Ca3FeScSi3O12 [Ia-3]
functional: HSE06
largest sphere-integrated Fe moment magnitude: 4.12 μ_B

Rb2C2 [#62]
functional: r²SCAN
energy spacing of the two uppermost valence bands: 0.00 eV

Rb2HgMnCl6 [Fm-3m]
functional: r2SCAN+U+rVV10
ΔE to next VB (same spin): 0.68 eV

Nb6CrRh [#139]
functional: r²SCAN
average Bader volume of Nb: 16.5 Å3
average Bader volume of Cr: 14.4 Å3
average Bader volume of Rh: 20.2 Å3